First-principles data

Sc₃HfSi₈(111) slab in Pmm2, #25 / r2SCAN meta-GGA / surface formation energy 1.43 J m-2
Y₂WO₆(013) slab in P2/c, #13 / r2SCAN meta-GGA (remark: may be polar) / surface formation energy 1.16 J m-2
Ca₃CrN₄ in Pmn2₁, #31 / HSE06 hybrid DFT / volume per atom 15.4 Å³ per atom
InAl₃P₄ in P4̄3m, #215, silicon incorporated on the phosphorus sublattice / the study of a defect (r2SCAN, along one configuration coordinate) / HR factor of the defect 6.7 / room-temperature spectral width of the acceptor emission 0.29 eV
Ca₅Al₂Sb₆(041) slab in Pbam, #55 / r2SCAN meta-GGA / vacuum work function 4.22 eV
YTa2N4 in Cmcm, (130) surface / r2SCAN meta-GGA / surface formation energy 1.44 J m-2
LaZn2PN4 in I-42m / a search for surface states (r2SCAN) (remark: may differ on a face or cut of like energy) / computed extent of unoccupied surface states into the band gap 0.74 eV / computed extent of occupied surface states into the band gap 0.00 eV / computed portion of the bandgap spanned by surface states 0.74 eV
Ca₃Ga₂N₄ in C2/c, #15 / r2SCAN+rVV10 / ΔE_f -0.99 eV atom⁻¹
Be₁₆PbSi₁₅As₁₆P₁₆ in P1, #1 / r2SCANh / volume per atom 17.9 Å³ per atom
Tl₅Nb₂S₄Br₉ in Immm, #71, zirconium incorporated on the niobium sublattice / r2SCAN+rVV10, against HSE06's band edges / distance of the deepest charge transition level from the closer band edge 1.23 eV / defect donor level below the conduction band edge 2.21 eV / acceptor ionization energy 1.23 eV / defect capture barrier E_b (classical) 0.27 eV / acceptor PL peak energy 0.79 eV
Bi₄As₂Se₃ in P3̄m1, #164 / the study of doping limits (r2SCAN+rVV10, against HSE06's band edges) / n-type doping limit below the conduction band minimum -0.02 eV / p-type pinning level E_pin − E_VBM 0.64 eV
VCo₂Ga₄(011̄5) slab in R3̄m, #166 / r2SCAN meta-GGA (remark: on (01−15), next to Co) / energy barrier for dissociating gaseous CH₄ on the surface (r²SCAN) 1.02 eV / transition-state energy E_TS for dissociative adsorption of CH₄ (r²SCAN) 1.02 eV
(XeF₂)(IF₅) in I4/m, #87, (001) face / r2SCAN+rVV10 / surface formation energy 0.15 J m-2
Ge₂Nb₂O₇ in P2₁, #4 / r2SCAN meta-GGA / mass density 4.88 g/cc / formation energy ΔE_cp relative to the most competing phases 125 meV/atom / E_coh per atom 5.89 eV atom⁻¹
Bi₃InSn₂Se₈ in C2/m, #12 / r2SCAN+rVV10 / volume per atom 28.3 Å³ per atom
GaZr₃N₂ in P6₃/mmc, #194, neutral nitrogen vacancy, nitrogen-rich environment / r2SCAN meta-GGA / energy of formation 3.88 eV
Hg₇CdZn₂₄Se₃₂ in Cm, #8 / HSEsol / volume per atom 23.7 Å³ per atom
Ta₅Mo₄ in I4/mmm, #139 / r2SCAN meta-GGA / equilibrium crystal shape (ECS) elongation 1.01 / equilibrium morphology flatness 1 / area-averaged γ of the equilibrium crystal shape (ECS) 2.94 J m-2 / formation energy of a 5 nm nanoparticle 0.224 eV atom⁻¹ / Wulff crystal sphericity 0.95
Y₄PbS₂(130) slab in Cmcm, #63 / r2SCAN meta-GGA / surface formation energy 0.77 J m-2
beta′-MoO3 in P21/c / r2SCAN+U+rVV10 / shear modulus of elasticity 30 GPa / Young's modulus E 75 GPa
Cu₂GaS₃(101) slab in Cc, #9 / r2SCAN meta-GGA / surface formation energy 0.58 J m-2
zinc-blende ZnSe in F-43m / HSE06 hybrid DFT / computed band-gap energy 2.48 eV [observed: band gap = 2.58 eV (sphalerite, at Γ)]
cubic Y2O3 in Ia-3, (111) surface / r2SCAN+U (remark: with the NH3 split) / energy of adsorption of NH₃ at a metal or metalloid ion site -1.35 eV
Mg₃HgSe₄ in P4̄3m, #215 / r2SCAN meta-GGA / compression modulus 49 GPa